Calculated properties

Formula; System; Method; Remark; Result
C substituting for O in a TiN(001)/monoclinic ZrO2(010)/TiN(001) stack carrying 5.5 extra O atoms per nm²; in the m-ZrO2 dielectric, 10.0 Å from the terminating plane of the electrode at interface 1, first shell of 3 Zr, density per area 9.2×10¹³ cm⁻²; HSE; "one site in one model; a lone defect's would differ; not checked against measurements"; E_form at the electrode EF vs. graphite and molecular O2 8.79 eV
interstitial N atom in a stack of amorphous SiO2 between two Ru(0001) electrodes, with 1.1 excess O atoms per nm²; distance to the outermost electrode plane 1.0 Å, interface 1, sheet density 10.5×10¹³ cm⁻²; GGA-PBEsol; "one site in one model; not checked against measurements"; defect formation energy at the electrode Fermi level, referenced to N2 molecules -1.58 eV
Cl_O in orthorhombic Hf0.5Zr0.5O2 between TiN(111) electrodes with 5.6 extra O per nm²; interface 1, 1.5 Å from the electrode's outermost plane, site bonded to 2 Hf and 3 Ti, 6.3×10¹³ /cm²; GGA-PBEsol; "one site in one model; not checked against measurements"; defect formation energy, EF set by the metal electrode, μ from the total energies of the Cl2 and O2 molecules 4.89 eV
interstitial O in a TaN(001)/m-HfO2(001)/TaN(001) stack; distance to the outermost electrode plane 2.0 Å, interface 2, sheet density 7.5×10¹³ cm⁻²; HSE; "one site in one model; not checked against measurements"; defect formation energy at the electrode Fermi level, referenced to O2 molecules -5.67 eV
F_O substitution in the TiN(001)/amorphous HfO2/TiN(001) sandwich; within the amorphous HfO2 layer, d = 4.5 Å from the electrode's outermost plane, interface 1, 3 Hf neighbours, 8.6×10¹³ cm^-2; r²SCAN; "one site in one model; includes a wider rearrangement of the stack; not checked against measurements"; defect formation energy, EF set by the metal electrode, μ from the total energies of the F2 and O2 molecules -0.64 eV
Ru vacancy in a stack of amorphous HfO2 between Ru(0001) electrodes; interface 1, electrode-side interfacial plane, coordination 1 Hf + 9 Ru, 10.5×10^13 cm^-2; HSE; "one site in one model; run without spin; a hybrid's energy for a metal is a doubtful reference; not checked against measurements"; formation energy at the electrode's Fermi level (against hcp Ru) 1.80 eV
H_i in an Mo(110)/a-Al2O3/Mo(110) stack; distance to the outermost electrode plane 1.3 Å, interface 1, sheet density 8.9×10¹³ cm⁻²; LAK; "one site in one model; not checked against measurements"; defect formation energy at the electrode Fermi level, referenced to H2 molecules -0.57 eV
interstitial N in a TaC(001)/m-HfO2(001)/TaC(001) stack; distance to the outermost electrode plane 2.0 Å, interface 1, sheet density 7.5×10¹³ cm⁻²; GGA-PBEsol; "one site in one model; the defect moves or rebonds away from this site; not checked against measurements"; defect formation energy at the electrode Fermi level, referenced to N2 molecules -1.71 eV
Al on Hf's site in a stack of monoclinic HfO2(010) between Pt(111) electrodes; 10.5 Å from the electrode's outer plane at interface 2, in the monoclinic HfO2, at a site bonded to 7 O, 9.4×10¹³ per cm²; HSE; "one site in one model; run without spin; a hybrid's energy for a metal is a doubtful reference; not checked against measurements"; E_f at the electrode Fermi level, relative to fcc Al and hcp Hf 3.38 eV
V_N in an a-Al2O3 stack with TaN(001) electrodes on both sides and 4.8 excess O/nm²; electrode termination layer at interface 1, number of Ta neighbours = 5, sheet density 8.0×10¹³/cm²; r²SCAN; "one site in one model; includes a wider rearrangement of the stack; not checked against measurements"; defect formation energy at the electrode Fermi level, referenced to N2 molecules 2.23 eV
C on O's site in a stack of amorphous HfO2 between Ti3AlC(001) electrodes; in the electrode's outer plane at interface 1, at a site bonded to 1 Al + 2 Hf, 7.2×10¹³ per cm²; LAK; "one site in one model; the defect moves or rebonds away from this site; includes a wider rearrangement of the stack; far spins add noise; not checked against measurements"; E_form at the electrode EF vs. graphite and molecular O2 5.02 eV
Mg_Hf defect in a Mo(110)/monoclinic HfO2(010)/Mo(110) capacitor (O excess of 5.6 nm⁻²); in the m-HfO2 dielectric, 3.2 Å from the terminating plane of the electrode at interface 1, first shell of 7 O, density per area 9.4×10¹³ cm⁻²; r²SCAN; "one site in one model; not checked against measurements"; formation energy at the electrode's Fermi level (against hcp Mg and hcp Hf) 2.21 eV